| compound | space group | case | theory | remark | result |
|---|---|---|---|---|---|
| Fe2Pt3Ni3 | P4mm | - | GGA-PBEsol | - | magnetic moment 1.14 μ_B/atom |
| hexagonal InVP2I2 | P-6m2 | - | revPBE | doubtful: it includes the strain energy of another functional's geometry | ΔEf -0.11 eV/atom |
| Al4P2AsSb | Pm | - | r²SCAN | doubtful | electron band mass 0.31 mₑ |
| tetragonal CsSnI2Br | P4/mmm | +2.4% equibiaxial strain in (001), other strain components zero | LDA | - | average distance from each atom to its closest neighbor 3.211 angstrom; d_min(Br–first shell) 2.820 angstrom; distance from Br to its farthest first-shell neighbor 2.820 angstrom |
| monoclinic TiSn3S4Se4 | Cm | +3% [100] uniaxial strain | GGA-PBEsol | - | calculated band-gap energy 0.00 eV |
| Ba2InNbO6 | P4/mmm | - | revPBE | - | volume per atom 15.4 Å^3/atom |
| rhombohedral InGa4P2Sb3 | R3m | - | PET-OMat-S (machine-learned potential) | - | C44 26.12 GPa |
| orthorhombic YInN2 | Cmmm | - | PET-OMat-S (machine-learned potential) | - | Voigt–Reuss–Hill shear modulus 83.85 GPa; VRH-averaged elastic modulus E 212.1 GPa; Poisson's ratio (Voigt–Reuss–Hill average) 0.265; longitudinal acoustic velocity (polycrystalline average) 6.161 km/s; transverse elastic wave velocity in the polycrystal 3.483 km/s; θD from the mean sound velocity 479.5 K |
| hexagonal BaSrHf2S6 | P-6m2 | - | MACE-MPA-0 (machine-learned potential) | without LO-TO splitting | highest optical phonon frequency at Γ 373 1/cm |
| orthorhombic SrRuO3 | Cmcm | - | MACE-MPA-0 (machine-learned potential) | - | ΔEf -1.89 eV/atom |
| monoclinic AgCu4Al5 | C2/m | +1.2% [010] uniaxial strain | r²SCAN | - | volume per atom 14.5 Å^3/atom |
| AlVSe4 | - | freestanding sheet | HSE | doubtful: the step to a band edge, which was taken from another method's bands, may not hold here | WF 5.45 eV |
| trigonal Ga2AlSb3 | P3m1 | - | GGA-PBE | - | volume per atom 30.1 Å^3/atom |
| tetragonal Ni5Mg4Ga | P4/m | - | PET-OMat-S (machine-learned potential) | - | volume per atom 13.7 Å^3/atom |
| rhombohedral Ga8P5As2Sb | R3m | - | PET-OMat-S (machine-learned potential) | - | C44 37.66 GPa; Poisson's ratio (Voigt–Reuss–Hill average) 0.238; empirical Vickers hardness estimate 6.143 GPa; longitudinal acoustic velocity (polycrystalline average) 5.121 km/s; transverse elastic wave velocity in the polycrystal 3.002 km/s; θD from the mean sound velocity 350.3 K |
| orthorhombic SnGeSi2O8 | Immm | +1% [100] uniaxial strain | r²SCAN | - | volume per atom 9.3 Å^3/atom |